Calculated properties

We ran PBEsol on the (110) surface of Rb2RhCo2S4 [Fmmm] (4.9 Å film) and found that its largest atomic spin magnetic moment is 1.764 Bohr magnetons.
We ran rev-vdW-DF2 on VOF2 [Imm2] and found that its largest atomic spin magnetic moment is 1.027 Bohr magnetons.
We ran HSE06 on In<sub>4</sub>TiVF<sub>2</sub>Cl<sub>8</sub> [I4/mmm] and found that its largest atomic spin magnetic moment is 1.961 Bohr magnetons.
When the (11-20) surface plane of MgInVCl<sub>6</sub> (magnesium indium vanadium chloride) [P312] (12.6 Å film) is calculated with mBEEF, the largest atomic spin magnetic moment is 1.981 Bohr magnetons.
When the (010) surface of BaVSn2F8 [P-1] (5.5 Å film) is calculated with r2SCAN, the largest atomic spin magnetic moment is 2.235 Bohr magnetons.
When the (11-20) surface of LaRuSbO6 [P312] (7.9 Å film) is calculated with HSE06, the largest atomic spin magnetic moment is 1.331 Bohr magnetons.
When NaFeGe<sub>2</sub>O<sub>6</sub>(001) [C2/c] (10.5 Å film) is calculated with r2SCAN+rVV10 (remark: not the ground state), the largest atomic spin magnetic moment is 3.979 Bohr magnetons.
We ran HSEsol on a (110) surface slab of Cs<sub>2</sub>TlMnCl<sub>6</sub> (cesium thallium manganese chloride) (about 8 Å thick (on the ordered crystal's own axes)) and found that its largest atomic spin magnetic moment is 3.788 Bohr magnetons.
We ran PBEsol on K<sub>2</sub>MnCl<sub>4</sub>Br<sub>2</sub>(101) [I4/mmm] (17.0 Å film) and found that its largest atomic spin magnetic moment is 2.824 Bohr magnetons.
We ran PBEsol on CuMnGaS3 [P1] and found that its largest atomic spin magnetic moment is 4.130 Bohr magnetons.
We ran r2SCAN on the (101) surface plane of gadolinium oxytelluride (Gd<sub>2</sub>O<sub>2</sub>Te) [I4/mmm] (11.2 Å film) and found that its largest atomic spin magnetic moment is 6.756 Bohr magnetons.
When the (11-20) surface of KPrTe2 [R-3m] (4.6 Å film) is calculated with HSE06+SOC, the largest atomic spin magnetic moment is 1.873 Bohr magnetons and the largest magnitude of the atomic orbital moment μ<sub>L</sub> is 1.410 Bohr magnetons.
We ran HSE06 on HCoOCl [P6<sub>3</sub>mc] and found that its largest atomic spin magnetic moment is 2.700 Bohr magnetons.
When AgNi<sub>2</sub>AsO<sub>6</sub> [R3] is calculated with r2SCAN+rVV10, the largest atomic spin magnetic moment is 1.618 Bohr magnetons.
When sigma-dinickel diphosphate is calculated with BEEF-vdW (remark: not the ground state), the largest atomic spin magnetic moment is 1.650 Bohr magnetons.
We ran HSE06 on the (001) surface plane of Ni<sub>2</sub>PtF<sub>8</sub> (nickel platinum fluoride) [C2/m] (8.3 Å film) (remark: not the ground state) and found that its largest atomic spin magnetic moment is 1.785 Bohr magnetons.